Computed values

Rh3(AsO4)(PO4)2 (space group Cmcm) was studied in DFT-r2SCAN, where its Fröhlich α_h equals 1.24, its large-polaron binding energy E_p (holes) equals 113.2 meV, its m_pol* (large hole polaron) equals 2.348 m_e, its mean longitudinal optical phonon energy ħω_LO equals 90 meV, its ε_∞ (polaron model input) equals 5.09 and its ε_static (polaron model input) equals 8.0. Within DFT-r2SCAN, Zn3CrN4 (space group Pmn21) is found to have a Fröhlich α_h of 0.82, a large-polaron binding energy E_p (holes) of 57.4 meV, a m_pol* (large hole polaron) of 1.205 m_e, a mean longitudinal optical phonon energy ħω_LO of 69 meV, an ε_∞ (polaron model input) of 8.76 and an ε_static (polaron model input) of 17.0.